Simulation summary

[DFT (LDA)] α-In₂Se₃-type monolayer of AlGaTe₃ (Te-Al-Te-Ga-Te from the bottom), switched polar state on its own relaxed lattice, vs. the polar state with its 4-fold metal below (remark: not checked against measurements; rough, as the gap is nearly or fully closed; the gap closes away from the polar form, so it's sensitive to the k-mesh; the polar form is unstable): total-energy difference E − E(polar) = -405.24 meV per 5-atom cell
[DFT-HSE06] monoclinic HfO2 [P21/c], Ta on Hf's site next to interstitial H, charge +1, spin 1/2, about C1 symmetry, nucleus: O with 1 H at 1.91 Å, 1 Ta at 2.06 Å and 2 Hf at 2.08 to 2.14 Å, 2.06 Å from the atom with the most spin (remark: this charge is never the stable one): ¹⁷O HFC principal value Aii (lowest in magnitude) = -4.29 MHz, intermediate-magnitude principal value of the ¹⁷O hyperfine tensor = 6.59 MHz, oxygen-17 hyperfine interaction tensor eigenvalue farthest from zero = 8.32 MHz, core contribution to the ¹⁷O Fermi contact term = 1.19 MHz
[transition-state theory on r2SCAN+rVV10] lone Co adatom at a square-microfaceted A step on Re(0001) (remark: this method missed its lab check on barriers; functionals disagree on its spin): k_hop,down per path (T = 25 °C) = 29000 s⁻¹, k_hop,down per path (T = 100 °C) = 1.3e+06 s⁻¹, k_hop,down per path (T = 250 °C) = 9.3e+07 s⁻¹, k_hop,down per path (T = 400 °C) = 1e+09 s⁻¹
[rev-vdW-DF2] the reaction Rh(MeCp)(chd)* + O* → Rh(cyclo[C(CH2)CHCHCHCH])(chd)* + OH* on Rh(111) precovered with 7.6 O per nm², 1.57 nm² cell, chd: 1,3-cyclohexadiene (remark: the layer has a lower arrangement that the search missed; the layer rearranges into a higher form than its reference, and a lower one may exist; the search may have missed a lower arrangement of the layer): stretched C-H bond length in the TS geometry (bond breaking) = 1.55 Å, TS H···O distance (bond formation) = 1.11 Å, magnitude of the imaginary vibrational wavenumber at the saddle point, slab kept rigid = 664 cm-1, net adsorbate charge at the transition state from Bader analysis = 0.06 e, ZPE correction to the forward barrier = -0.14 eV
[RPBE//rev-vdW-DF2] the reaction 2 WOCl4(g) + B2H6(g) → W(s) + WO2Cl2(g) + 2 BCl3(g) + 3 H2(g) (remark: this method missed its lab check, putting depositions too far uphill): ΔEel for the reaction = -0.88 eV, ΔG_rxn (200 °C, each gas at 1 bar) = -3.03 eV, ΔG_rxn (300 °C, each gas at 1 bar) = -3.40 eV, ΔG_rxn (400 °C, each gas at 1 bar) = -3.76 eV
[r2SCAN-D4//ωB97X-D3(BJ)] the product complex of the gas-phase protolysis Rh(cod)Cp + PH3 → Rh(PH2)(cod) + CpH, singlet; cod: 1,5-cyclooctadiene (remark: not checked against measurements): enthalpy change from the free reactants at 298 K = 48.2 kJ mol⁻¹
[PBEsol ΔSCF on r2SCAN+rVV10 geometries] (0001)-oriented α-Al₂O₃ with its surface hydroxylated to 15.3 bridging OH per nm², C atom (in a molecule with no bond to the surface; bonded to 2 H, C and Ru; one of 2 alike) of intact adsorbed tricarbonyl(2,3-dimethylbutadiene)ruthenium, θ = 0.73 nm⁻² (remark: its lab check passed, but had no case like this): C 1s core ionization energy (relative to the vacuum level of the surface with no adsorbate, calibrated using one experimental peak) = 288.61 eV
[B3LYP-D4/C-PCM] the aqueous cleavage of the Si-O bond of SiF3-OGa(OH)2(H2O) (a cluster model of a silicate of Ga) by acid hydrolysis with H3O⁺, 3 further explicit waters, etchant at 1 mol/L, associative path (remark: this method missed its lab check; the metal has fewer neighbors than in many solids, so may react far more easily than its film; the metal may hold too few waters; forms with a further bridge, which can be much lower, were left out): free energy difference at 25 °C between the two points that fix the ωB97M-V barrier (upper minus lower) = 48.6 kJ mol⁻¹
[transition-state theory on PBEsol with r2SCAN+rVV10's prefactor] single Sn atom adsorbed at a close-packed step of Cu(100) (remark: the same calculation in r2SCAN+rVV10 missed its lab check on barriers): k_hop,down per path (T = 25 °C) = 0.0016 s⁻¹, k_hop,down per path (T = 100 °C) = 1.8 s⁻¹, k_hop,down per path (T = 250 °C) = 5200 s⁻¹, k_hop,down per path (T = 400 °C) = 440000 s⁻¹
[HSE06 on r2SCAN geometries] amorphous Ga-Zn oxide (Ga:Zn = 1:5), O atom (neighbours Zn at 1.89 Å (which has 4 O), Zn at 1.89 Å (4 O), Zn at 1.94 Å (4 O); 2.55 Å from the defect) at interstitial H (charge -1; as H on metal; nearest metals Zn at 1.6 Å, Zn at 1.7 Å, Zn at 2.4 Å, Zn at 2.4 Å and Zn at 3.0 Å) (remark: such values missed their lab check; a learned potential made the glass; usually not the lowest form at this charge): ¹⁷O NMR quadrupolar coupling parameter C_Q = 4.69 MHz, quadrupolar asymmetry parameter ηQ = 0.70
[r2SCAN+rVV10] α-cristobalite SiO2(101) with 2.4 OSiMe3 and 2.4 OH per nm², O atom (in a molecule with no bond to the surface; bonded to C and Si; one of 3 alike) of intact adsorbed SiPh(OMe)3, coverage 0.61 per nm² (remark: one of several forms of this termination): O–C bond length = 1.42 Å, O–Si bond length = 1.63 Å, height relative to the topmost heavy atom of the surface before adsorption = 0.9 Å
[HSE06+D3(BJ)//r2SCAN+rVV10] a single Cl adatom on bare GaAs(110) (remark: not checked against measurements; the program warned about an electronic state): adatom binding energy relative to the free atom (negative = bound) = -2.371 eV
[r2SCAN on HSE06 geometries] diamond (C), pair made of a substitutional Be atom and a substitutional Si atom, charge -1, spin 1/2, about C3v symmetry, nucleus: C with 4 C at 1.53 to 1.55 Å, 4.95 Å from the atom with the most spin, mean of 3 alike (remark: in a test radical the isotropic part was over 25% off the all-electron value): A_iso(¹³C) = 20.3 MHz, dipolar part of the ¹³C hyperfine interaction, (A∥ − A_iso)/2 = 2.03 MHz
[rev-vdW-DF2] otherwise clean Si(111)-2×2 with adatoms, band of the Ge-H stretch of GeH bonded to three Si (one mode per cell) at the reacting site before the step Cl* + H* → HCl(g) (at an adatom and the nearest rest atom (Si-Cl and Ge-H)), simulation cell of 1.5 nm²: wave number (harmonic) = 1984 cm-1
[HISS] rutile GeO₂, substitutional Tc on the Ge site, total spin moment of 3 μB in the 0 charge state and 2 μB in the -1 charge state (remark: such values missed their lab check): emission bandwidth at 0 K for hole capture by a center of charge -1 = 0.58 eV
[HSE06 on r2SCAN geometries] a-GaZnO (Ga:Zn = 2:1), Zn atom (bonded to 5 O at 1.97 to 2.23 Å), non-defective cell, melt-quench realization 3 (remark: such values missed their lab check; a learned potential made the glass): C_Q(⁶⁷Zn) = -13.2 MHz
[HSE06 on r2SCAN+rVV10 geometries] hexagonal WSe₂ (2H, P63/mmc) with 6.25% Br occupancy of the Se site (2.0×10²¹ Br atoms/cm³), bulk layered compound, periodic impurities in the neutral charge state, lattice vectors from r2SCAN+rVV10 before doping, SOC off (remark: this method missed its lab check; the band is ill-defined at some k-points; the mass is rough, as the band is strongly mixed; the sampled k-points may miss some valleys): electron optical effective mass = 0.683 m0, bare plasma energy = 2.02 eV
[HISS] near-interface Si vacancy, HfO₂/SiO₂ on (001) Si, Si side of interface 1 (upper Si(001) face adjoining SiO₂), depth 7.2 Å, site with 4 Si neighbors (remark: one site in one model; the defect moves or rebonds away from this site; the same calculation in HSE06 missed its lab check): defect level (-1/-2) above EV of silicon = 1.35 eV
[PBEsol on r2SCAN geometries] NbN [P6̄m2, no. 187], Sb diffusion by exchange with a vacancy, substituting for N, as a complex with a vacant N site (remark: not checked against measurements; a structure wasn't relaxed in its final electronic state; activation energies built on it missed their lab check): Em in the (001) plane = 3.97 eV, upper bound on the 3D migration barrier = 5.07 eV, E_saddle,max (solute hops) − E_min (solute–vacancy pair) = 3.97 eV
[r2SCAN+rVV10] polar orthorhombic (Pca21) HfO₂ with Gd on 12.5% of the cation sites and compensating vacancies on 3.12% of the O sites, coherent with the (111) plane of the polar phase at +2% biaxial strain, in its own most stable orientation, one SQS supercell (Hf₂₈Gd₄O₆₂) (remark: not checked against measurements): total energy relative to the ferroelectric orthorhombic (Pca2_1) film = 0.0 meV per formula unit
[DD-RSH-CAM] normal spinel MgAl₂O₄, substitutional Ni on the Al site (remark: a further charge may be stable; this method missed its lab check): max. stable charge state q = 1 e, lower limit of the stable charge states = -1 e
[HSE06 ΔSCF on r2SCAN geometries] In-Ga-Zn oxide (amorphous, 5:1:6 metal atomic ratio), O atom (neighbours Ga at 1.86 Å (which has 4 O), In at 2.13 Å (4 O), In at 2.19 Å (5 O); 1.49 Å from the defect) at an O vacancy (charge +2; the missing O was bonded to 2 In and 1 Ga; nearest metals Ga at 1.8 Å, In at 2.4 Å, In at 2.6 Å, Zn at 3.2 Å and In at 3.5 Å) (remark: not checked against measurements; a learned potential made the glass; without the cell's charged background, about 0.2 eV higher per unit of positive charge): O 1s core-level shift (CLS) from the mean O binding energy in the pristine film = 0.65 eV
[HISS + transition-state theory with a kT/h prefactor] near-interface Ga dangling bond with three N back-bonds at SiO₂/GaN(11̄00), 0.7 Å into the GaN from interface 2, total charge +1, reaction: Ga-H + H on an anion → bare Ga + H2 (remark: one path at one site in one model; not checked against measurements): log10(k_reverse [s⁻¹]) at 125 °C, incl. ZPE = 8.9, log10(k_reverse [s⁻¹]) at 400 °C, incl. ZPE = 10.8
[DD-r2SCAN] anatase (TiO₂), substitutional Fe on the Ti site, total spin moment of 4 μB in the 0 charge state and 5 μB in the -1 charge state (remark: such values missed their lab check): vertical emission energy for recombination of a conduction band electron with the defect in charge state 0 = 1.55 eV, optical ionization energy (vertical) for electron detrapping from charge -1 = 3.80 eV